r2SCAN+U+rVV10 predicts that MnPa6Br15 (Im-3m) has a Mn local moment of -1.13 Bohr magnetons and a Pa local moment of 0.84 Bohr magnetons. r2SCAN+rVV10 gives SrBiGaS4 (No. 11) an average partial charge on strontium by Bader partitioning of 1.58 e, an average partial charge on bismuth by Bader partitioning of 1.42 e, an average partial charge on gallium by Bader partitioning of 1.29 e and an average partial charge on sulfur by Bader partitioning of -1.07 e. r2SCAN meta-GGA predicts that BaMgAu2Sn (I-4m2) (remark: metallic, and in good metals electrons carry most of the heat) has a bulk/shear modulus ratio of 2.85, a longitudinal wave speed cL of 3.20 km s⁻¹, a sound velocity vT (shear mode) of 1.56 km s⁻¹, a mean sound velocity vm of 1.76 km s⁻¹, a Debye temperature θD of 177 K and a minimum lattice thermal conductivity κ_min of 0.41 W/m-K. r2SCAN meta-GGA gives Bi4Cu4Se9 (Pnma) an energy above the ground-state hull of 27 meV atom⁻¹, a cohesive energy per atom of 3.10 eV atom⁻¹, a theoretical density of 7.20 g/cc and a ΔHf (incl. SOC) of -0.254 eV atom⁻¹. r2SCAN meta-GGA predicts that CaNi3PtB (No. 191) has a L* (CIELAB colour) of 78, a CIE 1976 a* coordinate of 1, a CIE b* of 3 and a chroma C* of 3. r2SCAN+rVV10 predicts that Nb2WSe2S4 (No. 8) has an electronic density of states at the Fermi level N(EF) of 0.25 per eV per atom. r2SCAN meta-GGA predicts that Ag4Au3Zn (No. 71) has a DOS at EF with SOC of 0.28 per eV per atom. r2SCAN meta-GGA predicts that ScCd3 (P63/mmc) has a principal EFG component Vzz at the Sc site of 1.25 ×10²¹ V/m², an electric field gradient asymmetry η at the scandium nucleus of 0.00, a size of the Sc NMR quadrupolar coupling CQ of 6.64 MHz, a highest nuclear quadrupole resonance frequency of scandium of 1.42 MHz, a principal EFG component Vzz at the Cd site of 5.42 ×10²¹ V/m² and an electric field gradient asymmetry η at the cadmium nucleus of 0.96. r2SCAN meta-GGA gives Au2InBi (Pm) an Au 5d contribution to N(EF) in states per eV per Au atom of 0.087, an In 5s contribution to N(EF) in states per eV per In atom of 0.13, an In 5p contribution to N(EF) in states per eV per In atom of 0.37, a Bi 6s contribution to N(EF) in states per eV per Bi atom of 0.033 and a Bi 6p contribution to N(EF) in states per eV per Bi atom of 0.56. r2SCAN+rVV10 gives Ca6RhPd (No. 12) a net magnetic moment μ of 0.02 μB per atom. r2SCAN+U+rVV10 predicts that Tl4VCl7 (No. 12) has an AFM–PM transition temperature TN of 8.1 K, a magnetic ordering temperature in the mean-field approximation of 48 K, a Curie-Weiss temperature θCW of -47 K, a magnon bandwidth of 12 meV and a maximum magnon velocity v_max of 9.0 km s⁻¹. r2SCAN meta-GGA gives Sc2(HPO3)3 (No. 176) a mn* parallel to the (001) plane of 5.7 m₀ and a me*[001] of 1.0 m₀.